Calculated properties

We ran r²SCAN on NiScAs (F4̄3m) and found that its second-order elastic constant C44 is 76.83 GPa, its Poisson's ratio ν_H in the Hill approximation is 0.255, its polycrystalline longitudinal sound velocity is 6.086 km s⁻¹, its shear sound speed (polycrystalline) is 3.491 km s⁻¹ and its elastic-constant Debye temperature T_D is 455.8 K.